AlCo3Ag3 (R3m, #160) by SevenNet-l3i5 (machine-learned potential) -> c44 21.64 GPa, ν_H 0.380, longitudinal acoustic velocity (polycrystalline average) 4.300 km/s, polycrystalline shear wave velocity 1.892 km/s, Debye temperature derived from elastic moduli 260.9 K
CrMg3O6 (R3, #146), using the Mg3MoO6 cell parameters by MACE-MPA-0 (machine-learned potential) -> c44 29.98 GPa, ν_H 0.330, longitudinal acoustic velocity (polycrystalline average) 6.777 km/s, polycrystalline shear wave velocity 3.411 km/s, Debye temperature derived from elastic moduli 512.6 K
Pd2Au3In3 (P-62m) by MACE-MPA-0 (machine-learned potential) -> c44 26.15 GPa, ν_H 0.376, longitudinal acoustic velocity (polycrystalline average) 3.013 km/s, polycrystalline shear wave velocity 1.341 km/s, Debye temperature derived from elastic moduli 167.9 K
Ni3PtLa2 (R-3m, #166) by MACE-MPA-0 (machine-learned potential) -> c44 26.10 GPa, ν_H 0.372, longitudinal acoustic velocity (polycrystalline average) 3.743 km/s, polycrystalline shear wave velocity 1.688 km/s, Debye temperature derived from elastic moduli 217.9 K
CoNi2Si (F-43m, #216) by HSE06 -> c44 116.8 GPa, ν_H 0.389
ordered Hf0.5Ti0.5Zr2Sn2 (P4/m, #83) by PET-OMat-S (machine-learned potential) -> c44 80.04 GPa, ν_H 0.264, longitudinal acoustic velocity (polycrystalline average) 4.842 km/s, polycrystalline shear wave velocity 2.743 km/s, Debye temperature derived from elastic moduli 322.1 K
TaAg3SSe3 (R3m, #160) by PET-OMat-S (machine-learned potential) -> c44 13.73 GPa, ν_H 0.289, longitudinal acoustic velocity (polycrystalline average) 2.574 km/s, polycrystalline shear wave velocity 1.403 km/s, Debye temperature derived from elastic moduli 149.6 K
Hf2Zr2C3N (R-3m, #166) by SevenNet-l3i5 (machine-learned potential) -> c44 144.3 GPa, ν_H 0.250, longitudinal acoustic velocity (polycrystalline average) 6.577 km/s, polycrystalline shear wave velocity 3.796 km/s, Debye temperature derived from elastic moduli 537.8 K